Computed values

PBE0-D3(BJ) predicts that the gas-phase reaction TaCl5 + SiH4 → TaHCl4 + SiH3Cl (remark: not checked against measurements) has an apparent enthalpy barrier of the single step at 298 K, relative to infinitely separated reactants of 66.2 kJ mol⁻¹ and a ΔS‡ (298 K, 1 bar), one step, relative to separated reactants of -135 J/(mol K).
PBE0-D3(BJ) predicts that the gas-phase reaction HfCl3(StBu) → HfCl3(SH) + Me2C=CH2 (remark: not checked against measurements) has a reaction enthalpy at 298 K of 85.9 kJ mol⁻¹ and a ΔrS(298 K, 1 bar) of 193 J/(mol K).
ωB97M-V//ωB97X-D3(BJ) predicts that the gas-phase ligand exchange SiF4 + AlH3 → SiHF3 + AlH2F (remark: not checked against measurements) has an enthalpy of reaction at 298 K of -44.6 kJ mol⁻¹, a free enthalpy of reaction Δ_rG at 100 °C and 1 bar of -55.1 kJ mol⁻¹, a free enthalpy of reaction Δ_rG at 200 °C and 1 bar of -57.7 kJ mol⁻¹, a free enthalpy of reaction Δ_rG at 300 °C and 1 bar of -60.3 kJ mol⁻¹ and a free enthalpy of reaction Δ_rG at 400 °C and 1 bar of -62.9 kJ mol⁻¹.
scalar-relativistic PBE0 predicts that an isolated pair of neutral Ti and Cs atoms (lowest electronic state found, relative to the separate atoms) (remark: not checked against measurements) has a pair interaction energy at an interatomic distance of 0.3 Å of 7710.9 eV, a pair interaction energy at an interatomic distance of 0.35 Å of 5214.9 eV, a pair interaction energy at an interatomic distance of 0.4 Å of 3676.7 eV, a pair interaction energy at an interatomic distance of 0.45 Å of 2679.5 eV, a pair interaction energy at an interatomic distance of 0.5 Å of 1969.1 eV and a pair interaction energy at an interatomic distance of 0.6 Å of 1084.6 eV.
LDA predicts that wurtzite-type Ga0.75Sc0.25N with gadolinium substituted on 16.7% of the cation sites (stress-free, one quasi-random Ga28Sc12Gd8N48 cell) (remark: not checked against measurements) has an ε_11^S (static, ⊥ c) of 12.01 and a clamped static relative permittivity along the c axis of 15.99.
r2SCAN predicts that Te solute atom at the [001] symmetric tilt Σ5 (210) grain boundary in face-centred cubic Cu (one solute atom per 0.86 nm²) (remark: not checked against measurements) has a surface binding energy of the solute relative to a substitutional site in bulk Cu, negative for binding, at the most stable site on either fracture surface of -3.49 eV.
ωB97M-V without VV10//ωB97X-D3(BJ) gives gaseous AlH(OtBu) (name: (tert-butoxo)hydridoaluminium) an electric dipole moment of 1.52 D.
r2SCAN gives an O atom (bonded to 2 In and 1 Ga at 1.86 to 2.13 Å) in amorphous In-Ga-Zn oxide (In:Ga:Zn = 2:2:1) (defect-free, quenched sample 5) (remark: such values missed their lab check; a learned potential made the glass) a ¹⁷O quadrupole coupling constant (C_Q) of 4.04 MHz and a quadrupolar asymmetry of 0.83.
r2SCAN+rVV10 predicts that an m-ZrO2 (-101) slab in vacuum (P21/c, 8 cation layers) (with 3 HCl taken up on each face per 35 Å² cell) (remark: not checked against measurements) has a cation Bader charge averaged over cation layer 1 on both sides (layer 1 = outermost) of 2.61 e, a cation Bader charge averaged over cation layer 2 on both sides (layer 1 = outermost) of 2.67 e, a cation Bader charge averaged over cation layer 3 on both sides (layer 1 = outermost) of 2.67 e and a cation Bader charge averaged over cation layer 4 on both sides (layer 1 = outermost) of 2.67 e.
r2SCAN-D4/SMD//B3LYP-D4 gives the aqueous cleavage of the Ge-O bond of Ge(OH)3-OSiH3 (a cluster model of SiGe's oxide) by two HF (3 further explicit waters, etchant at 1 mol/L, its parts already together, an alternative to the lowest path found, associative path) (remark: this method missed its lab check) a Δ‡G at 25 °C (greatest increase from the reactants or any preceding local minimum) of 33.7 kJ mol⁻¹.
PBEsol predicts that the A step (close-packed, with a square microfacet) on the (111) surface of cubic rhodium (Fm-3m) (unreconstructed, one layer high) (remark: the same calculation in r2SCAN+rVV10 missed its lab check) has a step energy ratio β/β_B (per unit length, B = close-packed step with a triangular microfacet) of 1.09 and a line energy of an isolated step (extrapolated from terraces 6.2 to 13.1 Å wide) of 209.3 meV/Å.
scalar-relativistic r2SCAN predicts that an isolated pair of neutral Mg and Ti atoms (lowest electronic state found, spin-unrestricted) has a ⟨S²⟩ value at R = 1 Å of 6.15, a ⟨S²⟩ value at R = 1.1 Å of 6.17, a ⟨S²⟩ value at R = 1.2 Å of 6.19, a ⟨S²⟩ value at R = 1.3 Å of 6.22, a ⟨S²⟩ value at R = 1.4 Å of 6.24 and a ⟨S²⟩ value at R = 1.5 Å of 6.02.
LAK on r2SCAN geometries gives a Ga atom (bonded to 4 O; 3.19 Å from the defect) at interstitial H (charge -1; as H on metal; nearest metals In at 1.9 Å, In at 1.9 Å, Ga at 3.2 Å, Ga at 3.2 Å and Zn at 3.3 Å) in amorphous InGaZnO4 with a low mass density of 4.75 g cm⁻³ (remark: such values missed their lab check; a learned potential made the glass; usually not the lowest form at this charge; includes a lasting rearrangement of the glass) a ⁷¹Ga quadrupolar coupling constant C_Q of 16.3 MHz.
optB88-vdW//rev-vdW-DF2 gives cyclo-CCHCHCHCH_ads at the Hf/N-terminated HfN(100) surface (remark: the same calculation in rev-vdW-DF2 missed its lab check; the program warned about an electronic state) a formation energy (reference species: CH4(g), H2(g)) of 4.54 eV.
rev-vdW-DF2//r2SCAN+rVV10 predicts that SiCl4 adsorbed on AlN(0001) with 3/4 ML F (three F per four top Al atoms) (coverage 1.00 per nm², reacted: split into SiCl3 (on F) and Cl (on Al), 1 Si-Cl bond opened) (remark: not checked against measurements; the slab has an unscreened polarization field; other products may be lower) has an adsorption energy of the reacted state relative to the gas-phase molecule (negative if exothermic) of -1.31 eV.
harmonic transition-state theory on r2SCAN+rVV10//rev-vdW-DF2 gives the dissociation of MoO(HCl)(NH)Cl* into MoO(NH)Cl* and HCl* on Mo/N-terminated β-Mo2N(001) (remark: the same calculation in rev-vdW-DF2 missed its lab check on barriers) a lg(k_fwd/s⁻¹) at 200 °C of 11.2, a lg(k_fwd/s⁻¹) at 300 °C of 11.5, a lg(k_fwd/s⁻¹) at 400 °C of 11.7 and a log10 of the reverse rate coefficient in s⁻¹ per surface site at 300 °C, for unit coverages of the reacting species of 10.7.
rev-vdW-DF2//r2SCAN+rVV10 gives the reaction N-H* + Hf(NMe2)4 → N-Hf(NMe2)3* + HNMe2 (Hf(NMe2)4 = tetrakis(dimethylamido)hafnium) at a full inhibitor layer of pivalic acid (bound by tBuCOOH + NH2* → C5H9O2* + NH3; 3.4 per nm²), less one molecule per cell, on amorphous Si3N4 surface with 4.3 NH2 nm⁻² and 4.3 NH nm⁻² (1.16 nm² cell) (remark: not checked against measurements; its edge-sharing tetrahedra may be unusually reactive; one patch of a glass that a learned potential made; the slab has a lower form) a transition-state energy relative to the separated reactants of 2.05 eV, an activation barrier from the adsorbed state of 2.77 eV, a shift of the transition-state energy by the inhibitor, inhibited less uninhibited surface, each at its best site of 2.68 eV, a reaction energy from the separated reactants to the adsorbed products of 1.69 eV and a reaction energy between isolated reactants and isolated products of 1.28 eV.
rev-vdW-DF2 predicts that Ru(acac)3 adsorbed on O-precovered Ru(0001) (5.0 O/nm²) (1.59 nm² cell, acac: acetylacetonate) has a Bader net charge Q_ads of -0.73 e, a change in surface work function after adsorption of -1.50 eV and a highest harmonic vibrational frequency of the adsorbate of 3107 cm-1.
PBEsol + Landauer transport predicts that F impurity at the bcc Mo Σ5 (310)[001] symmetric tilt GB (interstitial, 3.19 solute atoms per nm²) (remark: the same calculation in r2SCAN missed its lab check on pure metals' clean boundaries) has a segregation-induced change in GB specific resistance of 0.305 fΩ m², an area-specific resistance of 0.942 fΩ m², an average probability of electron reflection of 54.4 % and a conductance per area from the Landauer formula of 0.5776 ×10¹⁵ S/m².
RPBE//r2SCAN+rVV10 gives the reaction O-SiMe2(NMe2)* + OH → O-SiMe(NMe2)(OH)* + Me (ligand's substitution by a radical; following O-H* + SiMe2(NMe2)2 → O-SiMe2(NMe2)* + HNMe2; the grafted Si is bonded to one O of the surface) on α-cristobalite SiO2(101) with 4.9 single Si-OH groups per nm² (1.63 nm² cell) (remark: not checked against measurements) an energy of the separated products relative to the separated reactants of -1.76 eV.
rev-vdW-DF2 predicts that cyclo[CH2CH2CH2CHCH2CH2CHCH] on Al-terminated θ-CuAl2(001) (remark: this method missed its lab check) has a formation energy (reference species: CH4(g), H2(g)) of 6.27 eV.
ωB97M-V//ωB97X-D3(BJ) predicts that gaseous SnF4(OMe2) (name: (dimethyl ether)tetrafluorotin) has an oxygen 2p content of the orbital vacated by vertical electron removal of 62 %, a hydrogen 1s content of the orbital vacated by vertical electron removal of 20 %, a carbon 2p content of the orbital vacated by vertical electron removal of 10 %, a fluorine 2p content of the orbital vacated by vertical electron removal of 5 % and an RMS radius of the orbital vacated by vertical ionization of 1.5 angstrom.
r2SCAN with semicore states predicts that the 90 O atoms in amorphous In-Ga-Zn oxide (In:Ga:Zn = 2:1:3) (defect-free, quenched sample 1) (remark: such values missed their lab check; a learned potential made the glass) has an average magnitude of the ¹⁷O quadrupole coupling constant C_Q over all O atoms of 2.89 MHz, a site-averaged magnitude of the ¹⁷O NMR quadrupolar coupling C_Q (21 sites with 3 metal atoms in the first coordination shell) of 4.28 MHz and a site-averaged magnitude of the ¹⁷O NMR quadrupolar coupling C_Q (68 sites with 4 metal atoms in the first coordination shell) of 2.50 MHz.
ωB97M-V//r2SCAN+rVV10 gives HF on GaN(10-10) with every top Ga capped by one OH and every top N capped by one H (coverage 1.01 per nm², intact) (remark: not checked against measurements) a ΔE_ads (negative means binding) of -0.73 eV.